First-principles data

Compound & Space group & System & Functional & Result \\
\hline
GaN & P63mc & ordered alloy with In on 1 of 4 Ga sites, wurtzite structure, neutral Ga3InN4 cell of symmetry P3m1, In fills whole (0001) planes, in shear on (10-10) along [-12-10], other stresses relaxed & r2SCAN meta-GGA & strain along the plane normal under 21% shear 2.7 %; strain along the plane normal under 24.5% shear 3.3 %; strain along the plane normal under 28% shear 3.9 %; strain along the plane normal under 29.8% shear 4.2 %; strain along the plane normal under 31.5% shear 4.4 % \\
CrSi2 & P6222 & C40 structure, in shear on (11-21) along [1-100], other stresses relaxed & r2SCAN meta-GGA & strain along the plane normal under 21% shear 4.7 %; strain along the plane normal under 24.5% shear 6.2 %; strain along the plane normal under 28% shear 8.4 % \\
Sn & I41/amd & white-tin-type structure, in shear on (010) along [100], other stresses relaxed & r2SCAN meta-GGA & strain along the plane normal under 15.8% shear 1.9 %; strain along the plane normal under 16.2% shear 2.2 %; strain along the plane normal under 16.6% shear 3.4 %; strain along the plane normal under 17.5% shear 3.4 % \\
sodium chloride & Fm$\bar{3}$m, cubic & sheared along [11$\bar{2}$] on (111), cell otherwise free to relax & r2SCAN meta-GGA & strain along the plane normal under 1.4% shear 0.0 %; strain along the plane normal under 3.5% shear 0.2 %; strain along the plane normal under 7% shear 0.6 %; strain along the plane normal under 10.5% shear 1.3 %; strain along the plane normal under 14% shear 2.2 %; strain along the plane normal under 17.5% shear 3.3 % \\